PBEsol run on ZnSrP (space group No. 12) (remark: doubtful) finished: static permittivity = 19.0
HSE06 run on NbTa₂CN₂ (space group No. 6) finished: volume = 11.5 Å³/atom
PBEsol run on CoSnGe (space group No. 216) finished: density of states within about 0.2 eV of the Fermi level = 0.529 states/eV per atom, mean Fermi velocity = 5.617 10⁵ m/s, shear modulus (Hill average) = 34.95 GPa, Young's modulus (Hill average) = 95.64 GPa, elastic constant C11 = 183.8 GPa, elastic constant C12 = 89.48 GPa
PET-OMAD-S (machine-learned potential) run on MgZnGaAl2 (space group I4mm) finished: energy of formation = -0.04 eV/atom
PET-OMat-S (machine-learned potential) run on In₄CuAu (space group No. 97) (remark: without LO-TO splitting) finished: top optical phonon = 155 cm-1
r2SCAN run on L12 Pd₃Co finished: lattice constant a = 3.848 Å, mean distance from the Co site to its 12 nearest neighbours = 2.721 Å
r2SCAN run on Li5HBr3F (space group Cm) (remark: doubtful) finished: mean electron mass = 1.18 m_e
MS1 run on ordered LaNi₄Si₀.₅Ge₀.₅ (space group No. 71) (remark: doubtful: it includes the strain energy of another functional's geometry) finished: energy of formation = -0.45 eV/atom
PBEsol run on GaB₄As₃PSb (space group No. 1), under uniaxial strain of -2.4% in the [100] direction finished: energy relative to the unstrained cell = 5.158 meV/atom, uniaxial stress, positive in tension = -4.394 GPa
PBEsol run on BiZr₂Sb (space group No. 160), under uniaxial strain of -2.25% in the [0001] direction (remark: without LO-TO splitting) finished: top optical phonon = 223 cm-1
PBEsol run on LaSrPdAg (space group Amm2) finished: bulk modulus = 40 GPa
HSE06 run on ordered ZnGePSb₀.₅As₀.₅ (space group No. 1) finished: highest zone-centre vibration of the computed cell = 375.7 cm⁻¹, energy of mixing from ZnGePAs and ZnGePSb in the Cc structure = 11.54 meV/atom